(100) orthorhombic HfO2 surface (Pca2_1), 10.4 Å thick layer by GGA-PBEsol → electron affinity (EA) 3.0 eV [observed: HfO2 (phase not stated): electron affinity = 2.5 eV]
Ga2SeS (P63mc), sheet, 4 layers by LDA+SOC (remark: doubtful) → electron affinity (EA) 4.1 eV
(110) GaSb-I surface, 11.0 Å thick layer by GGA-PBE → electron affinity (EA) 4.1 eV [observed: electron affinity = 4.06 eV (single crystal, (110) face, photoelectric threshold minus gap)]
(10-10) wurtzite HgS surface, 14.4 Å thick layer by GGA-PBEsol → electron affinity (EA) 5.2 eV
α-SnO (P4/nmm), sheet, 1 layer by DFT-LDA → electron affinity (EA) 2.5 eV [observed: SnO (P4/nmm): electron affinity = 3.8 eV (printed film about 4 nm thick, UPS)]
(11-20) trigonal Na2PtC2 surface (P-3m1), 4.5 Å thick layer by r2SCAN meta-GGA → electron affinity (EA) 1.9 eV
(110) tetragonal Ca3BN3 surface (P4/mmm), 10.1 Å thick layer by GGA-PBE → electron affinity (EA) 2.0 eV
(0001) beta-Si3N4 surface (P6_3/m), 7.3 Å thick layer by GGA-PBE → electron affinity (EA) 3.8 eV [observed: Si3N4 (amorphous): electron affinity = 2 eV]
SnPtS2Se2, sheet by DFT-LDA → electron affinity (EA) 4.9 eV
ε-MoO3, two-dimensional crystal, 2 monolayers by HSE06@PBE → electron affinity (EA) 6.3 eV [observed: MoO3 (Pnma): electron affinity = 6.4 eV]
InGaAlAs3, (10-10) slab, approximately 7 Å thick, indexed in the unit cell of the ordered structure by HSE03 → electron affinity (EA) 3.7 eV
(11-20) rhombohedral ordered Cd0.5Hg0.5S0.5Te0.5 surface (R3m), 8.9 Å thick layer by r2SCAN meta-GGA → electron affinity (EA) 4.3 eV
(100) tetragonal KLaTi2O6 surface (I-42m), 10.9 Å thick layer by r2SCAN meta-GGA → electron affinity (EA) 3.6 eV
BaHfN2 (R3m), (11-20) surface, 9.1 Å film by HSE06 hybrid DFT → electron affinity (EA) 2.2 eV
(11-20) rhombohedral RbLuOS surface (R3m), 7.4 Å thick layer by PBE+D3(BJ) → electron affinity (EA) 1.8 eV
(001) triclinic RuP4 surface, 11.7 Å thick layer by rev-vdW-DF2 → electron affinity (EA) 4.9 eV
(001) monoclinic HfSiO4 surface (P2_1/c), 10.0 Å thick layer by HSE06@PBE → electron affinity (EA) 2.1 eV
(110) tetragonal ordered Sc0.5In0.5N surface (P4/mmm), 9.1 Å thick layer by HSE06 hybrid DFT → electron affinity (EA) 3.3 eV
Si3As2P, two-dimensional crystal by WC → electron affinity (EA) 3.8 eV
Hg, (001) film, about 8 Å thick by GGA-PBE → electron affinity (EA) 3.9 eV
diamond cubic Si (Fd-3m), (111) surface, 9.4 Å film, hydrogen-capped by r2SCAN meta-GGA → electron affinity (EA) 3.6 eV
MgZnO2 (R-3m), (10-10) surface, 4.3 Å film by PBE+D3(BJ) → electron affinity (EA) 3.2 eV
Al2SeS (P-3m1), sheet, 3 layers by PBEsol+D3 (remark: doubtful) → electron affinity (EA) 4.3 eV
(100) tetragonal ScTaO4 surface (I-4m2), 3.9 Å thick layer by r2SCAN meta-GGA → electron affinity (EA) 3.0 eV